Formula; Symmetry; System; Functional; Remark; Result
GeSc2Se; #123; -; TM; -; mean atomic volume 20.2 Å^3/atom
RbSiH3; P21/m; (010) surface, 13.4 Å film; r2SCAN; -; E_vac − E_CBM 1.50 eV
RhYZn; #189; (10-10) face, 18.3 Å thick film; MS-PBEl; -; E_vac − E_F 2.90 eV
La2Au4Ag3; Fmmm; (001) surface, 14.5 Å film; HSE06; -; E_vac − E_F 3.72 eV
AlPd2Pt13; #38; pair in the middle configuration; BEEF-vdW; -; density of states N(E) averaged over approximately E_F ± 0.4 eV 1.307 states/eV per atom
C2Nb3Ta; #31; neutral vacant C site (next to 4 Nb and 2 Ta), 24-atom supercell, referenced to the pure elements; HSE06; doubtful: it includes the strain energy of another functional's geometry; formation energy E_f 3.57 eV
Os2Yb; #194; Ta atom occupying an Yb lattice site, sublattice concentration 1/12; r2SCAN; doubtful; c 8.714 Å
Fe2Si; P-3m1; (11-20) surface, 5.8 Å film; r2SCAN; doubtful: it includes the strain energy of another functional's geometry; surface energy σ 1.97 J/m²
CuHgO2; #12; (010) face, 9.0 Å thick film; r2SCAN; -; E_vac − E_VBM 4.82 eV
Co2Si4Zr3; #12; Mo atom occupying a Zr lattice site (13-fold site), sublattice concentration 1/9; r2SCAN+SOC; -; substitution energy 1.62 eV
dicalcium manganate; #55; (010) face, 4.6 Å thick film; r2SCAN; -; net spin moment 0.43 μB/atom
Cu2Pt9Ta; #123; -; PBEsol; -; density of states N(E) averaged over approximately E_F ± 0.4 eV 0.865 states/eV per atom
tetragonal tungstia; #129; Ir atom occupying a W lattice site, sublattice concentration 1/8; PBEsol; doubtful: the moment doesn't fit the electron count, so bands are partly filled on this k-mesh; "net magnetic moment of the simulation cell (spin only) 1.445 Bohr magnetons; largest single-site spin moment (m_max) 0.564 Bohr magnetons"
BaPPd; #187; neutral vacant Ba site, 24-atom host supercell; HSE06; doubtful; density of states N(E) averaged over approximately E_F ± 0.4 eV 0.542 states/eV per atom
ScTa2Ru; Immm; (010) surface, 4.5 Å film; HISS; doubtful: it includes the strain energy of another functional's geometry; surface energy σ 2.26 J/m²
In3AlN3P; P3m1; (11-20) surface, 8.9 Å film; CHGNet 0.3.0 (machine-learned potential); -; surface energy σ 0.33 J/m²
Al2BP3; -; (100)-oriented film, thickness: approx. 7 Å, indexing: ordered cell, substitution: Sb for outermost P; HISS; -; E_vac − E_CBM 4.57 eV
CaGe4In2Ir4; -; (001)-oriented film, thickness: approx. 13 Å, indexing: ordered cell, substitution: Pb for outermost Ge; PBEsol; -; E_vac − E_F 4.28 eV
PtSi2Zr; #63; (001) face, 5.9 Å thick film; r2SCAN; -; "mean nearest-neighbor separation 2.460 Å; slab thickness between the outermost nuclei 4.101 Å; minimum atomic pair distance r_min 2.338 Å"
CsRb2Ag3As2; R-3m; -; HSE06; -; calculated energy gap 1.97 eV
AgAl3Cu; #164; -; PBEsol; -; bulk elastic modulus 101 GPa
Mo2Sn3Te10; #12; -; MACE-MPA-0 (machine-learned potential); doubtful: it relaxed to a cell whose proportions differ from the given one's by over 8%; Debye temperature from elastic constants 139.0 K
Ba2Zn6Sn3; P31m; -; HSE06; -; density of states N(E) averaged over approximately E_F ± 0.4 eV 0.219 states/eV per atom
AgCa3S8Y3; #166; -; r2SCAN; -; "unit-cell edge length a 7.890 Å; c 19.48 Å"